Computed values

[r2SCAN+rVV10] rearranged form of bare C54-TiSi2(001), after adsorbing 0.6 I per nm², reaction I(g) → I(surface), 1.57 nm² cell (remark: not checked against measurements): mean reaction energy between zero coverage and this coverage = -3.14 eV
[r2SCAN+rVV10] Pd(111) slab, initially bare, with Cl surface coverage of 7.6 atoms per square nanometre, reaction Cl(g) → Cl(surface), 0.79 nm² cell (remark: this method missed its lab check; its electronic state is in doubt; r2SCAN+rVV10's magnetism here may be an artefact): mean reaction energy between zero coverage and this coverage = -3.01 eV
[r2SCAN+rVV10] GaAs(110) (initially clean) + 8.9 HCl(ads) per nm², reaction HCl(g) → HCl(surface, split or whole), 1.35 nm² cell (remark: this method missed its lab check on metals; a rebuilt layer, which a real surface needn't reach): mean reaction energy between zero coverage and this coverage = -0.95 eV, average ΔE of reaction over the coverage range from 6.7 per nm² to the present coverage = -0.54 eV
[rev-vdW-DF2//r2SCAN+rVV10] GaN (10-10) slab with every top Ga bonded to one OH and every top N to one H, after swapping 1.0 OH/nm² for Br, reaction OH(surface) + 1/2 Br2(g) → Br(surface) + 1/2 O2(g) + 1/2 H2(g), 0.99 nm² cell (remark: not checked against measurements): mean reaction energy between zero coverage and this coverage = 1.33 eV